PET-OMat-S (machine-learned potential) run on Ba₂NiO₆Se (Fm3̄m, no. 225) (remark: not the ground state) finished: longitudinal sound speed in the polycrystalline material = 5.773 km/s, transverse sound velocity v_t of the polycrystalline aggregate = 3.242 km/s, Debye temperature from elastic constants = 455.8 K